Computed values

Within r2SCAN+rVV10, triclinic Au2VNb3 (space group P1) is found to have a DOS within ~0.4 eV of EF of 0.674 states/eV per atom and an energy relative to the ordered Amm2 structure of 9.250 meV/atom.